Calculated properties

## Ba-doped polar orthorhombic HfO2 (Pca2₁) with Ba on 3.12% of cation sites and charge-compensating vacancies on 1.56% of O sites, in-plane lattice fixed to the polar phase's (111) plane at 0% biaxial strain, most stable orientation of this phase, one Hf31BaO63 special quasirandom structure
r2SCAN+rVV10 results
average Bader charge of Ba: 1.52 e
average Bader charge of Hf: 2.73 e
average Bader charge of O: -1.36 e

## barium-doped tetragonal Hf0.5Zr0.5O2 (space group P42/nmc) with Ba on 3.12% of its cation sites and compensating vacancies on 1.56% of its O sites, stress-free, Zr16Hf15BaO63 SQS supercell, one configuration
r2SCAN+rVV10 results
remark: the tetragonal cell is distorted, and is tetragonal only on average
average Bader charge of Ba: 1.54 e
average Bader charge of Hf: 2.73 e
average Bader charge of Zr: 2.70 e
average Bader charge of O: -1.36 e